Simulation summary

harmonic transition-state theory on optB88-vdW//rev-vdW-DF2 run on SiF2I(ads) → SiFI(ads) + F(ads) on Si-terminated IrSi(011) (axes b < a < c) (remark: the same calculation in rev-vdW-DF2 missed its lab check on barriers) finished: log₁₀ of the forward rate constant k_f (s⁻¹) at 200 °C = 7.4, log₁₀ of the forward rate constant k_f (s⁻¹) at 300 °C = 8.3, log₁₀ of the forward rate constant k_f (s⁻¹) at 400 °C = 8.9, log10(k_rev/s⁻¹) at 300 °C, per site at unit coverages = 4.4
transition-state theory on HSE06-D3(BJ)//r2SCAN+rVV10 run on otherwise H-saturated Si(001)(2×1) containing rebonded SB steps, reaction SiH3CH3(g) → SiH2CH3* + H* (dissociative adsorption) at the two atoms of the upper terrace's last dimer (bare Si and bare Si), periodic surface cell, 4.73 nm² (remark: r2SCAN+rVV10 missed its lab check on barriers) finished: log10 of the rate constant in s⁻¹ from the adsorbed state at 800 °C = 11.2, log10 of the rate constant in s⁻¹ from the adsorbed state at 1000 °C = 11.3
RPBE on rescaled r2SCAN geometries run on cubic PtAl (space group P2_13), free-standing 0.87 nm diameter [100] nanowire, 20 atoms per unit cell, composition Al10Pt10, T = 300 K, transport along the wire axis (remark: not checked against measurements; very sensitive to the Fermi level) finished: ballistic conductance for a Fermi level shift of -0.2 eV = 2.75 G₀, ballistic conductance for a Fermi level shift of -0.1 eV = 3.40 G₀, ballistic conductance for a Fermi level shift of +0.1 eV = 2.93 G₀, ballistic conductance for a Fermi level shift of +0.2 eV = 2.63 G₀
DFT (r2SCAN) run on amorphous 3:1:2 indium-gallium-zinc oxide, O atom (bonded to 2 In and 1 Zn; to 2 In and 2 Zn without the defect; 2.75 Å from the defect) at interstitial H (charge +1; as a hydroxyl; nearest metals Zn at 2.3 Å, Zn at 2.4 Å, In at 2.6 Å, In at 2.6 Å and In at 2.8 Å) (remark: such values missed their lab check; a learned potential made the glass) finished: ¹⁷O quadrupole coupling C_Q (eQV_zz/h) = 4.19 MHz, η_Q = 0.55